a-InGaZnO4 at a low density of 5.53 g/cm³, O atom (bonded to 2 Ga and 1 Zn at 1.84 to 1.89 Å), pristine structure from quench run 7
functional: HSE06 on r2SCAN geometries
remark: such values missed their lab check; a learned potential made the glass
¹⁷O C_Q: 5.49 MHz